Computed values

alpha-quartz germania [No. 152], hydrogen–vacancy defect pair (H_i–V_Ge), charge 0, C1 symmetry, local vibrational mode: the highest of 4, mainly a stretch of O-H | DFT-r2SCAN | anharmonic fundamental frequency in the independent-mode approximation 3482 cm-1 | first-overtone band position including anharmonicity 6778 cm-1 | ν_anh(0→1) with D replacing H 2571 cm-1 | ν(H)/ν(D) (anharmonic) 1.354 | percentage change in wavenumber from harmonic to anharmonic -4.9 %